formula	case	method	remark	segregation energy from the same sort of site in bulk Al3Sc (negative if bound) (most stable site) [eV]
Ru-for-Sc substitution at the Σ11 (113)[1-10] STGB of L1₂-ordered Al3Sc	0.9 solute atoms per nm²	RPBE	not checked against measurements	-1.00